VC (vanadium carbide) in Immm
functional: rSCAN
near-Fermi-level density of states (DOS, window half-width ≈ 0.4 eV): 0.550 states/eV per atom